Computed values

## trigonal Ba₃MnO₆Sb₂ (P3̄m1), at 9 GPa
r2SCAN+rVV10 results
magnetic moment: 0.37 μ_B/atom

## orthorhombic AsLa₂Te (Cmme)
GGA-PBEsol results
formation energy per atom: -1.60 eV atom⁻¹

## rhombohedral As₄CdGa₄Se (R3m), +3% [112̄0] uniaxial strain, lateral dimensions fixed
r²SCAN results
E_strain: 7.489 meV atom⁻¹
axial stress under uniaxial loading (tensile positive): 3.436 GPa

## La3Mn2O7 (I4/mmm)
mBEEF results
remark: doubtful: differences from other cells or methods may come from unequal k-meshes, smearings or other settings
largest local magnetic moment (spin contribution): 4.081 μB

## tetragonal GeHfTa (I4/mmm)
GGA-PBEsol results
formation energy per atom: -0.62 eV atom⁻¹

## hexagonal Fe₅W (P6̄2m)
PBEsol+DMFT results
largest persistent d-electron local moment in the paramagnet: 0.439 μB
maximum short-time (τ = 0) d-shell moment: 1.849 μB
quasiparticle mass enhancement: 1.536

## rhombohedral Ba₂BiHfO₆ (R3̄)
rMS-RPBEl results
theoretical electronic band gap: 0.00 eV

## CuPt-ordered AsIn₂Sb
r²SCAN results
mean atomic volume: 31.8 Å^3/atom

## cubic IrSi₂ (Fm3̄m)
DFT-LDA results
mean atomic volume: 15.0 Å^3/atom

## monoclinic HfPd₁₀V (C2/m)
PET-OMat-S (machine-learned potential) results
Hill-averaged shear modulus GH: 66.25 GPa
aggregate Young's modulus Y (VRH): 175.4 GPa
νH: 0.324
longitudinal wave speed cL in a polycrystal: 4.678 km/s
transverse wave speed cT in a polycrystalline solid: 2.389 km/s
Debye temperature ΘD from the average sound velocity: 320.1 K

## Hf5Zr3Pt2Cu2 (Cm), at 3 GPa
PET-MAD-S 1.6 (machine-learned potential) results
mean atomic volume: 18.7 Å^3/atom

## trigonal lithium hexafluoroplumbate (P3̄1m)
LDA+U results
remark: doubtful
mh* (harmonic average over directions): 4.948 m₀